First-principles data

With MACE-MPA-0 (machine-learned potential), we obtain for HfMo5N6 [P-31m] a wavenumber of the lowest-lying optical phonon at the Brillouin zone centre (negative if imaginary) of 81.82 cm-1.